Calculated properties

clean Cu(111), surface Cu atom (bonded to 9 Cu, and to 3 O and Ru of the adsorbate; 0.2 Å below the adsorbate-free surface's top heavy atom) beside intact adsorbed RuO4, θ = 1.14 nm⁻² by r²SCAN ΔSCF on r²SCAN+rVV10 geometries (remark: its lab check passed, but had no case like this) → BE(Cu 2p3/2) relative to the Fermi edge with single-line experimental calibration 932.43 eV, EB(Cu 2p3/2) − EB(substrate Cu 2p3/2) -0.37 eV, initial-state component of the Cu 2p3/2 binding energy shift with respect to the substrate line -0.44 eV, core-hole screening contribution to the Cu 2p3/2 BE shift relative to the substrate signal 0.07 eV